First-principles data

VCoAs (Pnma) / r2SCAN / mean vibrational wavenumber of the V sublattice 217 cm^-1 / mean vibrational wavenumber of the Co sublattice 229 cm^-1 / mean vibrational wavenumber of the As sublattice 225 cm^-1
KBrF4 (I4/mcm) / r2SCAN / mean vibrational wavenumber of the K sublattice 125 cm^-1 / mean vibrational wavenumber of the Br sublattice 217 cm^-1 / mean vibrational wavenumber of the F sublattice 240 cm^-1
CaAl2O4 (P63) / r2SCAN / mean vibrational wavenumber of the Ca sublattice 201 cm^-1 / mean vibrational wavenumber of the Al sublattice 487 cm^-1 / mean vibrational wavenumber of the O sublattice 477 cm^-1
CsErS₂ (R3̄m) / r2SCAN+rVV10 / mean vibrational wavenumber of the Cs sublattice 67 cm^-1 / mean vibrational wavenumber of the Er sublattice 106 cm^-1 / mean vibrational wavenumber of the S sublattice 224 cm^-1
Mg₂Si₅N₈ (Cc) / r2SCAN / mean vibrational wavenumber of the Mg sublattice 279 cm^-1 / mean vibrational wavenumber of the Si sublattice 541 cm^-1 / mean vibrational wavenumber of the N sublattice 649 cm^-1
SrCa₄O₅ (C2/m) / r2SCAN / mean vibrational wavenumber of the Sr sublattice 161 cm^-1 / mean vibrational wavenumber of the Ca sublattice 231 cm^-1 / mean vibrational wavenumber of the O sublattice 337 cm^-1
Rb₂NiO₂ (I4/mmm) / r2SCAN+U / mean vibrational wavenumber of the Rb sublattice 82 cm^-1 / mean vibrational wavenumber of the Ni sublattice 202 cm^-1 / mean vibrational wavenumber of the O sublattice 341 cm^-1
NaBa₂IO₆ (Fm3̄m) / r2SCAN / mean vibrational wavenumber of the Na sublattice 236 cm^-1 / mean vibrational wavenumber of the Ba sublattice 99 cm^-1 / mean vibrational wavenumber of the I sublattice 279 cm^-1 / mean vibrational wavenumber of the O sublattice 412 cm^-1